Computed values

With rVV10, we obtain for a freestanding sheet of monoclinic ZrTeS₄ (C2/m) (1 layer) an energy of cleavage of 0.35 J m⁻².

With r2SCAN+D3(BJ), we obtain for a freestanding sheet of monoclinic Mo₂WS₄Te₂ (Cm) (2 layers) an energy of cleavage of 0.47 J m⁻².